Computed values

Calculations on acetic acid adsorbed on OH-terminated a-WO<sub>3</sub> (4.1 OH/nm²) as a model for tungsten native oxide (1.46 nm² cell) with transition-state theory on r2SCAN+rVV10 (remark: not checked against measurements; one patch of a glass that a learned potential made) yield a Arrhenius activation energy of molecular desorption (250 °C) of 1.04 eV, a log10 of the prefactor of molecular desorption in s⁻¹ (250 °C) of 17.7, a log10 of the rate constant of molecular desorption in s⁻¹ (150 °C) of 5.2, a log10 of the rate constant of molecular desorption in s⁻¹ (250 °C) of 7.6, a log10 of the rate constant of molecular desorption in s⁻¹ (350 °C) of 9.2 and a log10 of the rate constant of molecular desorption in s⁻¹ (450 °C) of 10.4.